DFT results

According to r2SCAN + spin-orbit coupling, conduction-band electrons in Lu$_{6}$WO$_{12}$ in R$\bar{3}$ (remark: The electrons are so heavy that they may hop rather than move in bands, which the calculation assumes) has a S at carrier concentration 1e+18 cm⁻³ and T = 600 K of -768 μV/K, a S at carrier concentration 1e+19 cm⁻³ and T = 600 K of -570 μV/K, a S at carrier concentration 1e+20 cm⁻³ and T = 600 K of -370 μV/K and a S at carrier concentration 1e+21 cm⁻³ and T = 600 K of -166 μV/K.
According to HSE06 + spin-orbit coupling, holes in BiTeI in P3m1 has a S at carrier concentration 1e+18 cm⁻³ and T = 600 K of 340 μV/K, a S at carrier concentration 1e+19 cm⁻³ and T = 600 K of 312 μV/K, a S at carrier concentration 1e+20 cm⁻³ and T = 600 K of 158 μV/K and a S at carrier concentration 1e+21 cm⁻³ and T = 600 K of 70 μV/K.
At the r2SCAN + spin-orbit coupling level, conduction-band electrons in SrCaMgSbP in Cmc2$_{1}$ shows a S at carrier concentration 1e+18 cm⁻³ and T = 600 K of -499 μV/K, a S at carrier concentration 1e+19 cm⁻³ and T = 600 K of -304 μV/K, a S at carrier concentration 1e+20 cm⁻³ and T = 600 K of -133 μV/K and a S at carrier concentration 1e+21 cm⁻³ and T = 600 K of -58 μV/K.
According to HSE06 + spin-orbit coupling, conduction-band electrons in BaZn(CO$_{3}$)F$_{2}$ in P6$_{3}$/m has a S at carrier concentration 1e+18 cm⁻³ and T = 600 K of -500 μV/K, a S at carrier concentration 1e+19 cm⁻³ and T = 600 K of -304 μV/K, a S at carrier concentration 1e+20 cm⁻³ and T = 600 K of -131 μV/K and a S at carrier concentration 1e+21 cm⁻³ and T = 600 K of -57 μV/K.
At the r2SCAN + spin-orbit coupling level, conduction-band electrons in chalcopyrite CdSnAs$_{2}$ in I$\bar{4}$2d (remark: The undoped crystal's own electrons and holes change the coefficient by 10 μV/K or more up to 10¹⁸ per cm³ at 600 K and up to 10¹⁹ at 900 K, and the second set's often at heavier doping and lower temperature too. Those values hang on the gap, and on giving electrons and holes the same relaxation time. r2SCAN usually makes a gap too narrow. HSE06 gives these bands a gap of 0.25 eV) shows a S at carrier concentration 1e+18 cm⁻³ and T = 600 K of -78 μV/K and a S at carrier concentration 1e+19 cm⁻³ and T = 600 K of -67 μV/K.
At the r2SCAN + spin-orbit coupling level, holes in Cd$_{2}$P$_{2}$O$_{7}$ in P$\bar{1}$ shows a S at carrier concentration 1e+18 cm⁻³ and T = 600 K of 754 μV/K, a S at carrier concentration 1e+19 cm⁻³ and T = 600 K of 555 μV/K, a S at carrier concentration 1e+20 cm⁻³ and T = 600 K of 358 μV/K and a S at carrier concentration 1e+21 cm⁻³ and T = 600 K of 171 μV/K.
At the r2SCAN + spin-orbit coupling level, electrons in Sr5SeS4 in C2/m shows a S at carrier concentration 1e+18 cm⁻³ and T = 600 K of -586 μV/K, a S at carrier concentration 1e+19 cm⁻³ and T = 600 K of -389 μV/K, a S at carrier concentration 1e+20 cm⁻³ and T = 600 K of -200 μV/K and a S at carrier concentration 1e+21 cm⁻³ and T = 600 K of -59 μV/K.
At the r2SCAN + spin-orbit coupling level, holes in wurtzite-stannite Cu$_{2}$HgSiSe$_{4}$ (remark: The undoped crystal's own electrons and holes change the coefficient by 10 μV/K or more up to 10¹⁹ per cm³ at 600 K and up to 10²⁰ at 900 K, and the second set's often at heavier doping and lower temperature too. Those values, of which some even have their sign reversed, hang on the gap, and on giving electrons and holes the same relaxation time. r2SCAN usually makes a gap too narrow. HSE06 gives these bands a gap of 1.01 eV) shows a S at carrier concentration 1e+18 cm⁻³ and T = 600 K of -119 μV/K, a S at carrier concentration 1e+19 cm⁻³ and T = 600 K of 375 μV/K, a S at carrier concentration 1e+20 cm⁻³ and T = 600 K of 263 μV/K and a S at carrier concentration 1e+21 cm⁻³ and T = 600 K of 120 μV/K.
At the r2SCAN + spin-orbit coupling level, holes in BaSbO$_{2}$Cl in Cmcm shows a S at carrier concentration 1e+18 cm⁻³ and T = 600 K of 738 μV/K, a S at carrier concentration 1e+19 cm⁻³ and T = 600 K of 539 μV/K, a S at carrier concentration 1e+20 cm⁻³ and T = 600 K of 341 μV/K and a S at carrier concentration 1e+21 cm⁻³ and T = 600 K of 143 μV/K.
According to r2SCAN + spin-orbit coupling, holes in sulvanite-type Cu3TaS4 in P-43m has a S at carrier concentration 1e+18 cm⁻³ and T = 600 K of 697 μV/K, a S at carrier concentration 1e+19 cm⁻³ and T = 600 K of 499 μV/K, a S at carrier concentration 1e+20 cm⁻³ and T = 600 K of 306 μV/K and a S at carrier concentration 1e+21 cm⁻³ and T = 600 K of 138 μV/K.
At the r2SCAN + spin-orbit coupling level, electrons in Ga2Al4O9 in P-3c1 shows a S at carrier concentration 1e+18 cm⁻³ and T = 600 K of -459 μV/K, a S at carrier concentration 1e+19 cm⁻³ and T = 600 K of -265 μV/K and a S at carrier concentration 1e+20 cm⁻³ and T = 600 K of -103 μV/K.
At the r2SCAN + spin-orbit coupling level, holes in ZnInAsSe in R3m (remark: The undoped crystal's own electrons and holes change the coefficient by 10 μV/K or more up to 10¹⁹ per cm³ at 900 K, and the second set's often at heavier doping and lower temperature too. Those values hang on the gap, and on giving electrons and holes the same relaxation time. r2SCAN usually makes a gap too narrow. HSE06 gives these bands a gap of 0.90 eV) shows a S at carrier concentration 1e+18 cm⁻³ and T = 600 K of 499 μV/K, a S at carrier concentration 1e+19 cm⁻³ and T = 600 K of 316 μV/K, a S at carrier concentration 1e+20 cm⁻³ and T = 600 K of 167 μV/K and a S at carrier concentration 1e+21 cm⁻³ and T = 600 K of 66 μV/K.
According to r2SCAN + spin-orbit coupling, conduction-band electrons in chromatite (CaCrO$_{4}$) has a S at carrier concentration 1e+18 cm⁻³ and T = 600 K of -631 μV/K, a S at carrier concentration 1e+19 cm⁻³ and T = 600 K of -433 μV/K, a S at carrier concentration 1e+20 cm⁻³ and T = 600 K of -241 μV/K and a S at carrier concentration 1e+21 cm⁻³ and T = 600 K of -88 μV/K.
According to r2SCAN + spin-orbit coupling, electrons in YMgAl in P-62m (remark: The undoped crystal's own electrons and holes change the coefficient by 10 μV/K or more up to 10²¹ per cm³ at 300 K, up to 10²¹ at 600 K and up to 10²¹ at 900 K, and the second set's often at heavier doping and lower temperature too. Those values hang on the overlap, and on giving electrons and holes the same relaxation time. r2SCAN can close a real gap. HSE06 gives these bands no gap) has a S at carrier concentration 1e+18 cm⁻³ and T = 600 K of -26 μV/K, a S at carrier concentration 1e+19 cm⁻³ and T = 600 K of -27 μV/K, a S at carrier concentration 1e+20 cm⁻³ and T = 600 K of -29 μV/K and a S at carrier concentration 1e+21 cm⁻³ and T = 600 K of -38 μV/K.
According to HSE06 + spin-orbit coupling, holes in Ba$_{2}$SrS$_{3}$ in Immm has a S at carrier concentration 1e+18 cm⁻³ and T = 600 K of 718 μV/K, a S at carrier concentration 1e+19 cm⁻³ and T = 600 K of 520 μV/K, a S at carrier concentration 1e+20 cm⁻³ and T = 600 K of 329 μV/K and a S at carrier concentration 1e+21 cm⁻³ and T = 600 K of 171 μV/K.
According to r2SCAN + spin-orbit coupling, conduction-band electrons in Sr$_{4}$Ta$_{2}$O$_{9}$ in P6$_{3}$/m has a S at carrier concentration 1e+18 cm⁻³ and T = 600 K of -628 μV/K, a S at carrier concentration 1e+19 cm⁻³ and T = 600 K of -431 μV/K, a S at carrier concentration 1e+20 cm⁻³ and T = 600 K of -242 μV/K and a S at carrier concentration 1e+21 cm⁻³ and T = 600 K of -93 μV/K.
At the HSE06 + spin-orbit coupling level, conduction-band electrons in KBe$_{2}$(BO$_{3}$)F$_{2}$ in R32 shows a S at carrier concentration 1e+18 cm⁻³ and T = 600 K of -514 μV/K, a S at carrier concentration 1e+19 cm⁻³ and T = 600 K of -318 μV/K and a S at carrier concentration 1e+20 cm⁻³ and T = 600 K of -139 μV/K.
At the r2SCAN + spin-orbit coupling level, conduction-band electrons in ZrSnO$_{4}$ in Cmmm shows a S at carrier concentration 1e+18 cm⁻³ and T = 600 K of -470 μV/K, a S at carrier concentration 1e+19 cm⁻³ and T = 600 K of -275 μV/K and a S at carrier concentration 1e+20 cm⁻³ and T = 600 K of -109 μV/K.
According to HSE06 + spin-orbit coupling, conduction-band electrons in SnP$_{2}$Se$_{3}$S$_{3}$ in R3 has a S at carrier concentration 1e+18 cm⁻³ and T = 600 K of -511 μV/K, a S at carrier concentration 1e+19 cm⁻³ and T = 600 K of -320 μV/K, a S at carrier concentration 1e+20 cm⁻³ and T = 600 K of -181 μV/K and a S at carrier concentration 1e+21 cm⁻³ and T = 600 K of -92 μV/K.
According to HSE06 + spin-orbit coupling, conduction-band electrons in TeSe$_{3}$O in P1 has a S at carrier concentration 1e+18 cm⁻³ and T = 600 K of -685 μV/K, a S at carrier concentration 1e+19 cm⁻³ and T = 600 K of -487 μV/K, a S at carrier concentration 1e+20 cm⁻³ and T = 600 K of -292 μV/K and a S at carrier concentration 1e+21 cm⁻³ and T = 600 K of -113 μV/K.
According to r2SCAN + spin-orbit coupling, electrons in CdSeO4 in Pmn21 has a S at carrier concentration 1e+18 cm⁻³ and T = 600 K of -450 μV/K, a S at carrier concentration 1e+19 cm⁻³ and T = 600 K of -256 μV/K and a S at carrier concentration 1e+20 cm⁻³ and T = 600 K of -95 μV/K.
At the r2SCAN + spin-orbit coupling level, conduction-band electrons in PbS$_{3}$ in P2$_{1}$/m (remark: The undoped crystal's own electrons and holes change the coefficient by 10 μV/K or more up to 10¹⁸ per cm³ at 600 K and up to 10¹⁹ at 900 K, and the second set's often at heavier doping and lower temperature too. Those values hang on the gap, and on giving electrons and holes the same relaxation time. r2SCAN usually makes a gap too narrow. HSE06 gives these bands a gap of 0.60 eV) shows a S at carrier concentration 1e+18 cm⁻³ and T = 600 K of -259 μV/K, a S at carrier concentration 1e+19 cm⁻³ and T = 600 K of -308 μV/K, a S at carrier concentration 1e+20 cm⁻³ and T = 600 K of -145 μV/K and a S at carrier concentration 1e+21 cm⁻³ and T = 600 K of -52 μV/K.
At the r2SCAN + spin-orbit coupling level, conduction-band electrons in Ca$_{2}$NbO$_{3}$N in Cmc2$_{1}$ shows a S at carrier concentration 1e+18 cm⁻³ and T = 600 K of -670 μV/K, a S at carrier concentration 1e+19 cm⁻³ and T = 600 K of -472 μV/K, a S at carrier concentration 1e+20 cm⁻³ and T = 600 K of -283 μV/K and a S at carrier concentration 1e+21 cm⁻³ and T = 600 K of -126 μV/K.
According to r2SCAN + spin-orbit coupling, holes in Ag$_{2}$SnTe$_{2}$Se in Cmc2$_{1}$ (remark: The undoped crystal's own electrons and holes change the coefficient by 10 μV/K or more up to 10¹⁹ per cm³ at 300 K, up to 10²⁰ at 600 K and up to 10²⁰ at 900 K, and the second set's often at heavier doping and lower temperature too. Those values, of which some even have their sign reversed, hang on the gap, and on giving electrons and holes the same relaxation time. r2SCAN usually makes a gap too narrow. HSE06 gives these bands a gap of 0.37 eV) has a S at carrier concentration 1e+18 cm⁻³ and T = 600 K of -89 μV/K, a S at carrier concentration 1e+19 cm⁻³ and T = 600 K of 22 μV/K, a S at carrier concentration 1e+20 cm⁻³ and T = 600 K of 228 μV/K and a S at carrier concentration 1e+21 cm⁻³ and T = 600 K of 82 μV/K.
At the HSE06 + spin-orbit coupling level, holes in Ag2InAlO4 in P-3m1 shows a S at carrier concentration 1e+18 cm⁻³ and T = 600 K of 827 μV/K, a S at carrier concentration 1e+19 cm⁻³ and T = 600 K of 629 μV/K, a S at carrier concentration 1e+20 cm⁻³ and T = 600 K of 430 μV/K and a S at carrier concentration 1e+21 cm⁻³ and T = 600 K of 230 μV/K.
According to HSE06 + spin-orbit coupling, holes in Cu$_{2}$InAlS$_{4}$ in I$\bar{4}$2m has a S at carrier concentration 1e+18 cm⁻³ and T = 600 K of 694 μV/K, a S at carrier concentration 1e+19 cm⁻³ and T = 600 K of 497 μV/K, a S at carrier concentration 1e+20 cm⁻³ and T = 600 K of 305 μV/K and a S at carrier concentration 1e+21 cm⁻³ and T = 600 K of 144 μV/K.
At the r2SCAN + spin-orbit coupling level, conduction-band electrons in YAgF$_{4}$ in P4/mmm shows a S at carrier concentration 1e+18 cm⁻³ and T = 600 K of -513 μV/K, a S at carrier concentration 1e+19 cm⁻³ and T = 600 K of -317 μV/K and a S at carrier concentration 1e+20 cm⁻³ and T = 600 K of -138 μV/K.
According to r2SCAN + spin-orbit coupling, conduction-band electrons in Ru$_{2}$HfSi in Fm$\bar{3}$m (remark: The undoped crystal's own electrons and holes change the coefficient by 10 μV/K or more up to 10¹⁸ per cm³ at 300 K, up to 10¹⁹ at 600 K and up to 10²⁰ at 900 K, and the second set's often at heavier doping and lower temperature too. Those values, of which some even have their sign reversed, hang on the gap, and on giving electrons and holes the same relaxation time. HSE06 gives these bands a gap of 0.80 eV) has a S at carrier concentration 1e+18 cm⁻³ and T = 600 K of 110 μV/K, a S at carrier concentration 1e+19 cm⁻³ and T = 600 K of -176 μV/K, a S at carrier concentration 1e+20 cm⁻³ and T = 600 K of -339 μV/K and a S at carrier concentration 1e+21 cm⁻³ and T = 600 K of -157 μV/K.
According to r2SCAN + spin-orbit coupling, holes in BiAsTe$_{3}$ in P2$_{1}$/m (remark: The undoped crystal's own electrons and holes change the coefficient by 10 μV/K or more up to 10¹⁸ per cm³ at 300 K, up to 10²⁰ at 600 K and up to 10²⁰ at 900 K, and the second set's often at heavier doping and lower temperature too. Those values, of which some even have their sign reversed, hang on the gap, and on giving electrons and holes the same relaxation time. r2SCAN usually makes a gap too narrow. HSE06 gives these bands a gap of 0.40 eV) has a S at carrier concentration 1e+18 cm⁻³ and T = 600 K of -56 μV/K, a S at carrier concentration 1e+19 cm⁻³ and T = 600 K of 99 μV/K, a S at carrier concentration 1e+20 cm⁻³ and T = 600 K of 264 μV/K and a S at carrier concentration 1e+21 cm⁻³ and T = 600 K of 102 μV/K.
At the HSE06 + spin-orbit coupling level, holes in BaHgS$_{2}$ in Pmc2$_{1}$ shows a S at carrier concentration 1e+18 cm⁻³ and T = 600 K of 662 μV/K, a S at carrier concentration 1e+19 cm⁻³ and T = 600 K of 464 μV/K, a S at carrier concentration 1e+20 cm⁻³ and T = 600 K of 272 μV/K and a S at carrier concentration 1e+21 cm⁻³ and T = 600 K of 109 μV/K.
At the HSE06 + spin-orbit coupling level, holes in Th2N2Te in I4/mmm shows a S at carrier concentration 1e+18 cm⁻³ and T = 600 K of 493 μV/K, a S at carrier concentration 1e+19 cm⁻³ and T = 600 K of 301 μV/K, a S at carrier concentration 1e+20 cm⁻³ and T = 600 K of 154 μV/K and a S at carrier concentration 1e+21 cm⁻³ and T = 600 K of 75 μV/K.
According to r2SCAN + spin-orbit coupling, holes in Ti$_{2}$TlC in P6$_{3}$/mmc (remark: The undoped crystal's own electrons and holes change the coefficient by 10 μV/K or more up to 10²¹ per cm³ at 300 K, up to 10²¹ at 600 K and up to 10²¹ at 900 K, and the second set's often at heavier doping and lower temperature too. Those values hang on the overlap, and on giving electrons and holes the same relaxation time. r2SCAN can close a real gap. HSE06 gives these bands no gap) has a S at carrier concentration 1e+18 cm⁻³ and T = 600 K of 21 μV/K, a S at carrier concentration 1e+19 cm⁻³ and T = 600 K of 21 μV/K, a S at carrier concentration 1e+20 cm⁻³ and T = 600 K of 21 μV/K and a S at carrier concentration 1e+21 cm⁻³ and T = 600 K of 21 μV/K.